Calculations on the Li_Si defect in Si2CN4 (silicon carbodiimide nitride) [Aea2, No. 41] with r²SCAN (remark: this charge state isn't settled) yield a distance from the Li atom to its nearest neighbour, N (charge +3) of 1.86 Å, a displacement of the Li atom from the lattice site (charge +3) of 2.77 Å, a distance from the Li atom to its nearest neighbour, N (charge -1) of 1.86 Å, a displacement of the Li atom from the lattice site (charge -1) of 0.23 Å, a distance from the Li atom to its nearest neighbour, N (charge -2) of 1.93 Å and a displacement of the Li atom from the lattice site (charge -2) of 0.14 Å.